Ba₂FeSnO₆ (Fm-3m, cubic) by PBEsol → heat of formation -2.11 eV per atom
Sn₂Ge₂STe₃ (Cm, monoclinic), (010) in-plane biaxial strain of +2%, no out-of-plane cell relaxation by PBE → E_strain 4.766 meV atom⁻¹, average in-plane stress (tensile positive) 1.331 GPa
SiSn (P-3m1) by SCAN → electronic density of states near the Fermi level (within about 0.4 eV) 0.138 states/eV per atom
Zn6S2Se3Te (P3m1) by PBEsol → heat of formation -0.63 eV per atom